Simulation summary

r²SCAN predicts that Cu4GeP10 in R3m has a conduction-band density-of-states effective mass of 0.22 m₀, a conduction-band effective DOS at 300 K of 2.6e+18 cm^-3, a splitting between the lowest and second-lowest conduction bands of 0.97 eV, a hole effective mass m_h* of 0.51 m₀, a m*_DOS,h of 0.47 m₀ and a valence band effective density of states N_v at 300 K of 8e+18 cm^-3. r²SCAN gives Cs2ReClF5 in I4mm a conduction-band density-of-states effective mass of 31 m₀, a conduction-band effective DOS at 300 K of 4.4e+21 cm^-3, a CB1–CB2 separation within the CBM spin channel of 0.00 eV, a m*_DOS,h of 22 m₀, a valence band effective density of states N_v at 300 K of 2.6e+21 cm^-3 and an energy separation to the next valence band of the same spin of 0.09 eV. r²SCAN+rVV10 gives AgSb2F12 in P-1 a conduction-band density-of-states effective mass of 26 m₀, a conduction-band effective DOS at 300 K of 3.4e+21 cm^-3, a CB1–CB2 separation within the CBM spin channel of 3.24 eV, a hole effective mass m_h* of 26 m₀, a hole effective mass parallel to the layers of 18 m₀ and a m*_DOS,h of 15 m₀. r²SCAN+rVV10 gives PtO2 in R-3m a conduction-band density-of-states effective mass of 3.4 m₀, a conduction-band effective DOS at 300 K of 1.6e+20 cm^-3, a splitting between the lowest and second-lowest conduction bands of 0.54 eV, a hole effective mass m_h* of 4.2 m₀, a m*_DOS,h of 9.0 m₀ and a valence band effective density of states N_v at 300 K of 6.8e+20 cm^-3. r²SCAN predicts that Na3(CO3)F in R-3c has a conduction-band density-of-states effective mass of 0.59 m₀, a conduction-band effective DOS at 300 K of 1.1e+19 cm^-3, a splitting between the lowest and second-lowest conduction bands of 0.85 eV, a hole effective mass m_h* of 6.8 m₀, a m*_DOS,h of 5.6 m₀ and a valence band effective density of states N_v at 300 K of 3.3e+20 cm^-3. r²SCAN+rVV10 predicts that UOSeBr in R3m has a conduction-band density-of-states effective mass of 5.2 m₀, a conduction-band effective DOS at 300 K of 3e+20 cm^-3, a CB1–CB2 separation within the CBM spin channel of 0.06 eV, an opposite-spin CB edge relative to the overall CB minimum of 0.55 eV, a hole effective mass m_h* of 8.0 m₀ and a m*_DOS,h of 5.3 m₀. r²SCAN gives MgTiO3 in P-1 a conduction-band density-of-states effective mass of 5.2 m₀, a conduction-band effective DOS at 300 K of 3e+20 cm^-3, a splitting between the lowest and second-lowest conduction bands of 0.55 eV, a hole effective mass m_h* of 3.3 m₀, a m*_DOS,h of 3.7 m₀ and a valence band effective density of states N_v at 300 K of 1.8e+20 cm^-3. r²SCAN gives RbCdF3 in R-3c a conduction-band density-of-states effective mass of 0.45 m₀, a conduction-band effective DOS at 300 K of 7.7e+18 cm^-3, a splitting between the lowest and second-lowest conduction bands of 4.18 eV, a hole effective mass m_h* of 1.1 m₀, a m*_DOS,h of 7.1 m₀ and a valence band effective density of states N_v at 300 K of 4.8e+20 cm^-3. r²SCAN gives Rb2SbB3O8 in P2_1/c a conduction-band density-of-states effective mass of 0.68 m₀, a conduction-band effective DOS at 300 K of 1.4e+19 cm^-3, a splitting between the lowest and second-lowest conduction bands of 0.38 eV, a hole effective mass m_h* of 21 m₀, a m*_DOS,h of 18 m₀ and a valence band effective density of states N_v at 300 K of 2e+21 cm^-3. r²SCAN+U predicts that Fe2OF3 in Cm has a conduction-band density-of-states effective mass of 38 m₀, a conduction-band effective DOS at 300 K of 5.8e+21 cm^-3, a CB1–CB2 separation within the CBM spin channel of 0.08 eV, an opposite-spin CB edge relative to the overall CB minimum of 0.02 eV, a m*_DOS,h of 23 m₀ and a valence band effective density of states N_v at 300 K of 2.7e+21 cm^-3. r²SCAN gives LiPt(SO4)2 in C2/m a conduction-band density-of-states effective mass of 4.6 m₀, a conduction-band effective DOS at 300 K of 2.4e+20 cm^-3, a CB1–CB2 separation within the CBM spin channel of 0.23 eV, a hole effective mass m_h* of 8.3 m₀, a m*_DOS,h of 9.4 m₀ and a valence band effective density of states N_v at 300 K of 7.2e+20 cm^-3. r²SCAN+U predicts that Na2MgMnO4 in P2/m has a conduction-band density-of-states effective mass of 3.6 m₀, a conduction-band effective DOS at 300 K of 1.7e+20 cm^-3, a CB1–CB2 separation within the CBM spin channel of 0.87 eV, a hole effective mass m_h* of 3.1 m₀, a m*_DOS,h of 8.7 m₀ and a valence band effective density of states N_v at 300 K of 6.5e+20 cm^-3. r²SCAN gives BaSc2S4 in Pnma a conduction-band density-of-states effective mass of 0.72 m₀, a conduction-band effective DOS at 300 K of 1.5e+19 cm^-3, a splitting between the lowest and second-lowest conduction bands of 0.21 eV, a hole effective mass m_h* of 0.87 m₀, a m*_DOS,h of 1.2 m₀ and a valence band effective density of states N_v at 300 K of 3.3e+19 cm^-3. r²SCAN gives Na4SnO3 in Cc a conduction-band density-of-states effective mass of 2.8 m₀, a conduction-band effective DOS at 300 K of 1.2e+20 cm^-3, a splitting between the lowest and second-lowest conduction bands of 0.65 eV, a hole effective mass m_h* of 2.3 m₀, a m*_DOS,h of 2.6 m₀ and a valence band effective density of states N_v at 300 K of 1.1e+20 cm^-3. r²SCAN+rVV10 gives C17H15BrO4 in P-1 a conduction-band density-of-states effective mass of 10 m₀, a conduction-band effective DOS at 300 K of 8.2e+20 cm^-3, a splitting between the lowest and second-lowest conduction bands of 0.03 eV, a hole effective mass m_h* of 8.4 m₀, a m*_DOS,h of 7.3 m₀ and a valence band effective density of states N_v at 300 K of 5e+20 cm^-3. r²SCAN+U gives Rb2TlCrF6 in Fm-3m a conduction-band density-of-states effective mass of 18 m₀, a conduction-band effective DOS at 300 K of 1.9e+21 cm^-3, a CB1–CB2 separation within the CBM spin channel of 0.00 eV, a m*_DOS,h of 43 m₀, a valence band effective density of states N_v at 300 K of 7e+21 cm^-3 and an energy separation to the next valence band of the same spin of 0.00 eV. r²SCAN+U gives MnNbO4 in P2/c a conduction-band density-of-states effective mass of 1.5 m₀, a conduction-band effective DOS at 300 K of 4.4e+19 cm^-3, a CB1–CB2 separation within the CBM spin channel of 0.23 eV, a hole effective mass m_h* of 1.1 m₀, a m*_DOS,h of 1.5 m₀ and a valence band effective density of states N_v at 300 K of 4.4e+19 cm^-3. r²SCAN gives Fr2TlRhF6 in Fm-3m a conduction-band density-of-states effective mass of 11 m₀, a conduction-band effective DOS at 300 K of 9.2e+20 cm^-3, a splitting between the lowest and second-lowest conduction bands of 0.00 eV and an energy offset between the first and second valence bands of 0.00 eV. r²SCAN predicts that BaSrYSbO6 in F-43m has a conduction-band density-of-states effective mass of 0.40 m₀, a conduction-band effective DOS at 300 K of 6.3e+18 cm^-3, a splitting between the lowest and second-lowest conduction bands of 0.71 eV, a hole effective mass m_h* of 2.1 m₀, a m*_DOS,h of 6.6 m₀ and a valence band effective density of states N_v at 300 K of 4.3e+20 cm^-3. r²SCAN+U predicts that NaLi2MnO4 in Pmn2_1 has a conduction-band density-of-states effective mass of 3.5 m₀, a conduction-band effective DOS at 300 K of 1.6e+20 cm^-3, a CB1–CB2 separation within the CBM spin channel of 0.00 eV, an opposite-spin CB edge relative to the overall CB minimum of 0.79 eV, a hole effective mass m_h* of 7.3 m₀ and a m*_DOS,h of 6.5 m₀. r²SCAN+rVV10 gives Cs3OAt in P6_3/mmc a conduction-band density-of-states effective mass of 0.31 m₀, a conduction-band effective DOS at 300 K of 4.3e+18 cm^-3, a splitting between the lowest and second-lowest conduction bands of 1.05 eV, a hole effective mass m_h* of 12 m₀, a m*_DOS,h of 13 m₀ and a valence band effective density of states N_v at 300 K of 1.2e+21 cm^-3. r²SCAN+U gives Sn2MoO6 in P321 a conduction-band density-of-states effective mass of 0.35 m₀, a conduction-band effective DOS at 300 K of 5.3e+18 cm^-3, a CB1–CB2 separation within the CBM spin channel of 0.08 eV, a hole effective mass m_h* of 11 m₀, a m*_DOS,h of 13 m₀ and a valence band effective density of states N_v at 300 K of 1.2e+21 cm^-3. r²SCAN+rVV10 predicts that C12H16N6O20Zn in P-1 has a conduction-band density-of-states effective mass of 6.4 m₀, a conduction-band effective DOS at 300 K of 4.1e+20 cm^-3, a splitting between the lowest and second-lowest conduction bands of 0.18 eV, a hole effective mass m_h* of 4.7 m₀, a m*_DOS,h of 9.1 m₀ and a valence band effective density of states N_v at 300 K of 6.9e+20 cm^-3. r²SCAN predicts that Tl3TeO3F3 in R3m has a conduction-band density-of-states effective mass of 0.89 m₀, a conduction-band effective DOS at 300 K of 2.1e+19 cm^-3, a splitting between the lowest and second-lowest conduction bands of 1.61 eV, a hole effective mass m_h* of 7.4 m₀, a m*_DOS,h of 18 m₀ and a valence band effective density of states N_v at 300 K of 1.9e+21 cm^-3. r²SCAN+rVV10 predicts that CsInSnI4 in I4mm has a conduction-band density-of-states effective mass of 0.74 m₀, a conduction-band effective DOS at 300 K of 1.6e+19 cm^-3, a splitting between the lowest and second-lowest conduction bands of 0.00 eV, a hole effective mass m_h* of 0.13 m₀, a m*_DOS,h of 0.46 m₀ and a valence band effective density of states N_v at 300 K of 7.8e+18 cm^-3. r²SCAN gives Ag7NbS6 in Pc a conduction-band density-of-states effective mass of 0.30 m₀, a conduction-band effective DOS at 300 K of 4.1e+18 cm^-3, a splitting between the lowest and second-lowest conduction bands of 0.42 eV, a hole effective mass m_h* of 2.8 m₀, a m*_DOS,h of 3.2 m₀ and a valence band effective density of states N_v at 300 K of 1.4e+20 cm^-3. r²SCAN+rVV10 predicts that C7H15B10N in P-1 has a conduction-band density-of-states effective mass of 4.6 m₀, a conduction-band effective DOS at 300 K of 2.5e+20 cm^-3, a splitting between the lowest and second-lowest conduction bands of 0.11 eV, a m*_DOS,h of 19 m₀, a valence band effective density of states N_v at 300 K of 2.1e+21 cm^-3 and an energy offset between the first and second valence bands of 0.17 eV. r²SCAN+rVV10 gives K2CaCdBi2 in Ibam a conduction-band density-of-states effective mass of 0.13 m₀, a conduction-band effective DOS at 300 K of 1.2e+18 cm^-3, a splitting between the lowest and second-lowest conduction bands of 0.44 eV, a hole effective mass m_h* of 1.2 m₀, a m*_DOS,h of 2.4 m₀ and a valence band effective density of states N_v at 300 K of 9.3e+19 cm^-3. r²SCAN gives YAuSe2 in Ama2 a conduction-band density-of-states effective mass of 1.1 m₀, a conduction-band effective DOS at 300 K of 3e+19 cm^-3, a splitting between the lowest and second-lowest conduction bands of 0.00 eV, a hole effective mass m_h* of 0.41 m₀, a m*_DOS,h of 0.94 m₀ and a valence band effective density of states N_v at 300 K of 2.3e+19 cm^-3. r²SCAN predicts that ScSnNbO6 in P4_2nm has a conduction-band density-of-states effective mass of 1.3 m₀, a conduction-band effective DOS at 300 K of 3.8e+19 cm^-3, a splitting between the lowest and second-lowest conduction bands of 0.80 eV, a hole effective mass m_h* of 1.9 m₀, a m*_DOS,h of 1.9 m₀ and a valence band effective density of states N_v at 300 K of 6.4e+19 cm^-3. r²SCAN+U predicts that Tutton's salt K2Fe(SO4)2·6H2O has a conduction-band density-of-states effective mass of 11 m₀, a conduction-band effective DOS at 300 K of 9.5e+20 cm^-3, a CB1–CB2 separation within the CBM spin channel of 0.00 eV, an opposite-spin CB edge relative to the overall CB minimum of 0.01 eV, a m*_DOS,h of 23 m₀ and a valence band effective density of states N_v at 300 K of 2.8e+21 cm^-3. r²SCAN+rVV10 gives Fr2NiPo2 in Immm a conduction-band density-of-states effective mass of 1.9 m₀, a conduction-band effective DOS at 300 K of 6.7e+19 cm^-3, a splitting between the lowest and second-lowest conduction bands of 1.85 eV, a hole effective mass m_h* of 1.5 m₀, a m*_DOS,h of 1.7 m₀ and a valence band effective density of states N_v at 300 K of 5.7e+19 cm^-3.